Calculated properties

HfO2 (Pca2_1, orthorhombic), Ti_Hf-H_i complex, charge state -3, C1 symmetry | r2SCAN | ⟨d(H–Hf)⟩ over 2 Hf neighbors of the defect H: 1.953 angstrom | net spin magnetic moment: 2 μB